{"formula": "a-Al2O3/a-InGa3Zn2O8 stack", "case": "O vacancy (charge 0; 0.2 Å into the amorphous InGa3Zn2O8 from the interface; nearest its centre are Ga at 1.4 Å, Zn at 1.9 Å and O at 2.0 Å) in a stack", "xc": "PBEsol on HSE06 geometries", "remark": "atoms' shifts narrowly missed their lab check; one small model of the interface", "defect-induced O 1s core-level binding energy shift (initial-state approximation, single atom at 3.3 Å from the defect centre, lower-valued of 2 groups there) [eV]": -0.29, "initial-state O 1s BE shift due to the defect for the atom with the higher of 2 distinct values 3.3 Å from its center [eV]": -0.11, "initial-state contribution to the defect-induced O 1s binding-energy shift of an atom 3.5 Å from the defect's center [eV]": 0.06, "initial-state contribution to the defect-induced Ga 2p binding-energy shift of an atom 3.7 Å from the defect's center [eV]": -0.01, "initial-state contribution to the defect-induced In 3d binding-energy shift of an atom 3.8 Å from the defect's center [eV]": 0.27}
{"formula": "m-HfO2(010) between two Mo(110) contacts (5.6 extra O/nm²)", "case": "O vacancy (1.7 Å into the monoclinic HfO2(010) from the electrode's outer plane; nearest its centre are Hf at 2.0 Å, Mo at 2.1 Å and Mo at 2.2 Å) in a stack", "xc": "PBEsol on r²SCAN geometries", "remark": "atoms' shifts narrowly missed their lab check; one small model of the interface", "initial-state contribution to the defect-induced O 1s binding-energy shift of an atom 3.4 Å from the defect's center [eV]": 0.00, "initial-state contribution to the defect-induced Mo 3d binding-energy shift of an atom 3.7 Å from the defect's center [eV]": -0.01, "initial-state contribution to the defect-induced O 1s binding-energy shift of an atom 3.7 Å from the defect's center [eV]": 0.04, "initial-state contribution to the defect-induced O 1s binding-energy shift of an atom 3.8 Å from the defect's center [eV]": 0.05, "initial-state contribution to the defect-induced Hf 4f binding-energy shift of an atom 3.9 Å from the defect's center [eV]": 0.00}
{"formula": "amorphous Al2O3 on amorphous InGaZnO4", "case": "O vacancy with added 2 F (charge 0; 2.3 Å into the amorphous Al2O3 from the interface; nearest its centre are F at 1.0 Å, F at 1.3 Å and Al at 1.6 Å) in a stack", "xc": "PBEsol on HSE06 geometries", "remark": "atoms' shifts narrowly missed their lab check; one small model of the interface", "initial-state contribution to the defect-induced O 1s binding-energy shift of an atom 2.7 Å from the defect's center [eV]": 0.10, "initial-state contribution to the defect-induced O 1s binding-energy shift of an atom 2.9 Å from the defect's center [eV]": -0.25, "initial-state O 1s BE shift due to the defect for the atom with the 3rd highest of 3 distinct values 3.0 Å from its center [eV]": -0.36, "initial-state contribution to the defect-induced O 1s binding-energy shift ΔEB of an individual atom 3.0 Å from the defect center (algebraically 2nd highest of 3 distinct shifts at that distance) [eV]": 0.09, "defect-induced O 1s BE shift without final-state effects (one atom 3.0 Å from the defect center, maximum signed value of the 3 site types there) [eV]": 0.22, "initial-state contribution to the defect-induced O 1s binding-energy shift of an atom 3.3 Å from the defect's center [eV]": 0.14}
{"formula": "monoclinic HfO2(001)/amorphous SiO2 stack", "case": "O vacancy (charge +2; 6.2 Å into the amorphous SiO2 from the interface; nearest its centre are O at 2.1 Å, O at 2.1 Å and O at 2.2 Å) in a stack", "xc": "PBEsol on HSE06 geometries", "remark": "atoms' shifts narrowly missed their lab check; one small model of the interface; includes a wider rearrangement of the stack; not converged with the cell's size", "initial-state contribution to the defect-induced O 1s binding-energy shift of an atom 2.6 Å from the defect's center [eV]": 0.32, "initial-state contribution to the defect-induced O 1s binding-energy shift of an atom 2.9 Å from the defect's center [eV]": 1.18, "initial-state contribution to the defect-induced Si 2p binding-energy shift of an atom 3.1 Å from the defect's center [eV]": 0.58, "initial-state contribution to the defect-induced O 1s binding-energy shift of an atom 3.1 Å from the defect's center [eV]": 0.79, "initial-state contribution to the defect-induced Si 2p binding-energy shift of an atom 3.2 Å from the defect's center [eV]": 1.03, "initial-state contribution to the defect-induced Si 2p binding-energy shift of an atom 3.4 Å from the defect's center [eV]": 0.28}
{"formula": "amorphous HfO2 on monolayer WSe2", "case": "O dangling bond (backed by one Hf) with Cl in place of the O (charge 0; 1.2 Å into the amorphous HfO2 from the interface; nearest its centre are Cl at 0.0 Å, Hf at 2.4 Å and O at 3.0 Å) in a stack", "xc": "PBEsol on HSE06+D3(BJ) geometries", "remark": "atoms' shifts narrowly missed their lab check; one small model of the interface", "defect-induced O 1s core-level binding energy shift (initial-state approximation, single atom at 3.8 Å from the defect centre, lower-valued of 2 groups there) [eV]": -0.05, "initial-state O 1s BE shift due to the defect for the atom with the higher of 2 distinct values 3.8 Å from its center [eV]": 0.02, "initial-state contribution to the defect-induced Hf 4f binding-energy shift of an atom 4.2 Å from the defect's center [eV]": -0.04}
{"formula": "TaN(001)/a-HfO2/TaN(001) (+4.8 O/nm²)", "case": "N on O's site (2.1 Å into the amorphous HfO2 from the electrode's outer plane; nearest its centre are N at 0.0 Å, Ta at 1.8 Å and Hf at 2.1 Å) in a stack", "xc": "PBEsol on r²SCAN geometries", "remark": "atoms' shifts narrowly missed their lab check; one small model of the interface; the stack has a lower, rebuilt form; includes a wider rearrangement of the stack", "initial-state contribution to the defect-induced O 1s binding-energy shift of an atom 3.3 Å from the defect's center [eV]": 0.06, "initial-state contribution to the defect-induced O 1s binding-energy shift of an atom 3.4 Å from the defect's center [eV]": -0.08, "initial-state contribution to the defect-induced Ta 4f binding-energy shift of an atom 3.5 Å from the defect's center [eV]": 0.10, "initial-state contribution to the defect-induced O 1s binding-energy shift of an atom 3.6 Å from the defect's center [eV]": -0.13}
{"formula": "a-Al2O3/a-InGaZn4O7 stack", "case": "O vacancy (charge 0; 1.0 Å into the amorphous InGaZn4O7 from the interface; nearest its centre are Ga at 1.7 Å, Zn at 1.7 Å and O at 2.9 Å) in a stack", "xc": "PBEsol on HSE06 geometries", "remark": "atoms' shifts narrowly missed their lab check; one small model of the interface; includes a wider rearrangement of the stack; atoms move off their sites", "initial-state contribution to the defect-induced O 1s binding-energy shift ΔEB of an individual atom 3.4 Å from the defect center (algebraically 2nd highest of 3 distinct shifts at that distance) [eV]": -0.04, "defect-induced O 1s BE shift without final-state effects (one atom 3.4 Å from the defect center, maximum signed value of the 3 site types there) [eV]": 0.61, "initial-state contribution to the defect-induced Al 2p binding-energy shift of an atom 3.5 Å from the defect's center [eV]": -0.01, "initial-state contribution to the defect-induced O 1s binding-energy shift of an atom 3.5 Å from the defect's center [eV]": -0.20, "initial-state contribution to the defect-induced Zn 2p binding-energy shift of an atom 3.5 Å from the defect's center [eV]": 0.14}
{"formula": "a-HfO2/a-In2O3 stack", "case": "O vacancy with added 2 F (charge 0; 5.5 Å into the amorphous In2O3 from the interface; nearest its centre are In at 1.3 Å, F at 1.4 Å and O at 2.1 Å) in a stack", "xc": "PBEsol on HSE06 geometries", "remark": "atoms' shifts narrowly missed their lab check; one small model of the interface; includes a wider rearrangement of the stack", "initial-state contribution to the defect-induced O 1s binding-energy shift of an atom 3.3 Å from the defect's center [eV]": -0.20, "initial-state contribution to the defect-induced In 3d binding-energy shift of an atom 3.4 Å from the defect's center [eV]": 0.22, "initial-state contribution to the defect-induced O 1s binding-energy shift of an atom 3.5 Å from the defect's center [eV]": 0.02, "initial-state contribution to the defect-induced In 3d binding-energy shift of an atom 3.7 Å from the defect's center [eV]": -0.06, "initial-state contribution to the defect-induced In 3d binding-energy shift of an atom 3.8 Å from the defect's center [eV]": -0.01, "initial-state contribution to the defect-induced O 1s binding-energy shift of an atom 3.9 Å from the defect's center [eV]": 0.15}
{"formula": "Al2SiO5 on GaN(0001)", "case": "N dangling bond (backed by three Ga) with S in place of the N (charge +1; spin moment 1 μB; 0.6 Å into the GaN from the interface at the N face (000-1) of GaN; nearest its centre are S at 0.0 Å, Ga at 2.2 Å and Ga at 2.3 Å) in a stack", "xc": "PBEsol on HSE06 geometries", "remark": "atoms' shifts narrowly missed their lab check; one small model of the interface; its carriers may lie in a trap of the stack's own", "initial-state contribution to the defect-induced O 1s binding-energy shift of an atom 3.2 Å from the defect's center [eV]": -0.18, "initial-state contribution to the defect-induced N 1s binding-energy shift of an atom 3.2 Å from the defect's center [eV]": 0.37, "initial-state N 1s BE shift due to the defect for the atom with the 3rd highest of 3 distinct values 3.3 Å from its center [eV]": 0.23, "N 1s initial-state CLS induced by the defect, mean over 3 atoms at a distance of 3.3 Å from the defect centre, 2nd highest in value among 3 atom classes at that distance [eV]": 0.31, "defect-induced N 1s BE shift without final-state effects (one atom 3.3 Å from the defect center, maximum signed value of the 3 site types there) [eV]": 1.35, "defect-induced Al 2p core-level binding energy shift (initial-state approximation, single atom at 3.4 Å from the defect centre, lower-valued of 2 groups there) [eV]": 0.31}
{"formula": "SiO2 on Si0.5Ge0.5(001) strained to Si", "case": "Si dangling bond (backed by two Si and one Ge, a centre of the Pb family) (charge 0; spin moment 1 μB; 0.9 Å into the Si0.5Ge0.5 from the interface; nearest its centre are Si at 0.0 Å, Si at 2.3 Å and Si at 2.3 Å) in a stack", "xc": "PBEsol on HSE06 geometries", "remark": "atoms' shifts narrowly missed their lab check; one small model of the interface; the alloy is an ordered stand-in", "initial-state contribution to the defect-induced O 1s binding-energy shift of an atom 4.0 Å from the defect's center [eV]": -0.03, "initial-state contribution to the defect-induced O 1s binding-energy shift of an atom 4.1 Å from the defect's center [eV]": -0.03, "initial-state contribution to the defect-induced Si 2p binding-energy shift of an atom 4.1 Å from the defect's center [eV]": -0.02, "initial-state contribution to the defect-induced O 1s binding-energy shift of an atom 4.3 Å from the defect's center [eV]": -0.02}
{"formula": "SiO2 film on the Si(111) substrate", "case": "interstitial H (charge +1; 1.4 Å into the amorphous SiO2 from the interface; nearest its centre are H at 0.0 Å, O at 1.0 Å and O at 1.8 Å) in a stack", "xc": "PBEsol on HSE06 geometries", "remark": "atoms' shifts narrowly missed their lab check; one small model of the interface", "initial-state contribution to the defect-induced O 1s binding-energy shift of an atom 3.6 Å from the defect's center [eV]": 0.40, "defect-induced Si 2p core-level binding energy shift (initial-state approximation, single atom at 3.7 Å from the defect centre, lower-valued of 2 groups there) [eV]": 0.42, "initial-state Si 2p BE shift due to the defect for the atom with the higher of 2 distinct values 3.7 Å from its center [eV]": 0.54}
{"formula": "a-Al2O3/a-In3GaZn2O8 stack", "case": "C on O's site with added H (charge +5; 0.7 Å into the amorphous In3GaZn2O8 from the interface; nearest its centre are O at 1.6 Å, C at 1.6 Å and H at 1.6 Å) in a stack", "xc": "PBEsol on HSE06 geometries", "remark": "atoms' shifts narrowly missed their lab check; one small model of the interface; includes a wider rearrangement of the stack; an unsure alignment; atoms move off their sites", "initial-state contribution to the defect-induced O 1s binding-energy shift of an atom 1.6 Å from the defect's center [eV]": 0.10, "initial-state contribution to the defect-induced O 1s binding-energy shift of an atom 1.7 Å from the defect's center [eV]": 2.51, "initial-state contribution to the defect-induced In 3d binding-energy shift of an atom 1.7 Å from the defect's center [eV]": 0.53, "initial-state contribution to the defect-induced O 1s binding-energy shift of an atom 2.4 Å from the defect's center [eV]": -0.99, "initial-state contribution to the defect-induced In 3d binding-energy shift of an atom 2.6 Å from the defect's center [eV]": 0.07, "defect-induced O 1s core-level binding energy shift (initial-state approximation, single atom at 2.8 Å from the defect centre, lower-valued of 2 groups there) [eV]": 0.85}
{"formula": "a-ZrO2/a-Al2O3 stack", "case": "O vacancy (charge 0; 0.9 Å into the amorphous Al2O3 from the interface; nearest its centre are Al at 1.9 Å, Zr at 2.3 Å and O at 2.4 Å) in a stack", "xc": "PBEsol on HSE06 geometries", "remark": "atoms' shifts narrowly missed their lab check; one small model of the interface; includes a wider rearrangement of the stack", "defect-induced O 1s BE shift without final-state effects (one atom 3.4 Å from the defect center, maximum signed value of the 3 site types there) [eV]": 0.56, "initial-state contribution to the defect-induced Zr 3d binding-energy shift of an atom 3.4 Å from the defect's center [eV]": 0.32, "initial-state contribution to the defect-induced Zr 3d binding-energy shift of an atom 3.5 Å from the defect's center [eV]": -0.10, "initial-state contribution to the defect-induced O 1s binding-energy shift of an atom 3.5 Å from the defect's center [eV]": -0.01, "initial-state contribution to the defect-induced Al 2p binding-energy shift of an atom 3.5 Å from the defect's center [eV]": 0.32}
{"formula": "a-HfO2/a-InGa3Zn2O8 stack", "case": "Sn on Ga's site with added H (charge +2; 2.3 Å into the amorphous InGa3Zn2O8 from the interface; nearest its centre are O at 1.3 Å, O at 1.8 Å and O at 2.2 Å) in a stack", "xc": "PBEsol on HSE06 geometries", "remark": "atoms' shifts narrowly missed their lab check; one small model of the interface; includes a wider rearrangement of the stack; atoms move off their sites", "initial-state contribution to the defect-induced O 1s binding-energy shift of an atom 2.4 Å from the defect's center [eV]": -0.27, "initial-state contribution to the defect-induced O 1s binding-energy shift of an atom 3.4 Å from the defect's center [eV]": 0.26, "initial-state contribution to the defect-induced Ga 2p binding-energy shift of an atom 3.4 Å from the defect's center [eV]": -0.02, "initial-state contribution to the defect-induced In 3d binding-energy shift of an atom 3.6 Å from the defect's center [eV]": 0.10, "initial-state contribution to the defect-induced O 1s binding-energy shift of an atom 3.6 Å from the defect's center [eV]": 0.01, "initial-state contribution to the defect-induced O 1s binding-energy shift of an atom 3.7 Å from the defect's center [eV]": 0.22}
{"formula": "nitrided SiO2 on the polar faces of 4H-SiC", "case": "O vacancy (charge 0; 1.5 Å into the amorphous SiO2 from the interface at the C face (000-1) of 4H-SiC; nearest its centre are Si at 1.4 Å, Si at 1.5 Å and O at 2.4 Å) in a stack", "xc": "PBEsol on HSE06 geometries", "remark": "atoms' shifts narrowly missed their lab check; one small model of the interface", "initial-state contribution to the defect-induced O 1s binding-energy shift of an atom 2.9 Å from the defect's center [eV]": 0.15, "initial-state contribution to the defect-induced C 1s binding-energy shift of an atom 3.0 Å from the defect's center [eV]": -0.08, "initial-state contribution to the defect-induced N 1s binding-energy shift of an atom 3.1 Å from the defect's center [eV]": 0.11, "initial-state contribution to the defect-induced Si 2p binding-energy shift ΔEB, averaged over 2 atoms at a distance of 3.2 Å from the defect center [eV]": 0.01, "initial-state contribution to the defect-induced Si 2p binding-energy shift of an atom 3.4 Å from the defect's center [eV]": -0.12, "initial-state contribution to the defect-induced Si 2p binding-energy shift of an atom 3.6 Å from the defect's center [eV]": 0.00}
{"formula": "orthorhombic Hf0.5Zr0.5O2 sandwiched between W(001) electrodes with 6.0 additional O atoms/nm²", "case": "interstitial F (2.5 Å into the orthorhombic Hf0.5Zr0.5O2 from the electrode's outer plane that the polarization points towards; nearest its centre are F at 0.0 Å, Zr at 2.1 Å and Zr at 2.1 Å) in a stack", "xc": "PBEsol on r²SCAN geometries", "remark": "atoms' shifts narrowly missed their lab check; one small model of the interface; the stack has a lower, rebuilt form; includes a wider rearrangement of the stack", "initial-state O 1s BE shift due to the defect for the atom with the higher of 2 distinct values 2.8 Å from its center [eV]": 0.42, "initial-state contribution to the defect-induced O 1s binding-energy shift of an atom 2.9 Å from the defect's center [eV]": -0.07, "initial-state contribution to the defect-induced W 4f binding-energy shift of an atom 3.0 Å from the defect's center [eV]": 0.04, "initial-state contribution to the defect-induced O 1s binding-energy shift of an atom 3.1 Å from the defect's center [eV]": 0.00, "initial-state contribution to the defect-induced O 1s binding-energy shift of an atom 3.2 Å from the defect's center [eV]": -0.05, "initial-state contribution to the defect-induced Hf 4f binding-energy shift of an atom 3.3 Å from the defect's center [eV]": -0.05}